{"formula": "Ru(0001) (clean surface)", "case": "reaction Ru(EtCp)2 → C14H17Ru* + H* (by C-H scission; Ru(EtCp)2 = bis(ethylcyclopentadienyl)ruthenium) at a full inhibitor layer of methanesulfonic acid (bound by MeSO3H → CH3SO3* + ½ H2; 5.7 per nm²), 1.57 nm² cell", "xc": "r²SCAN+rVV10", "remark": "an inhibitor lifts off the surface, over an unknown barrier; includes a rearrangement of the surface; the inhibitors move aside, over an unknown barrier", "Bader charge of the reacting C atom at the transition state [e]": -0.16, "Bader charge of the reacting H atom at the transition state [e]": 0.03}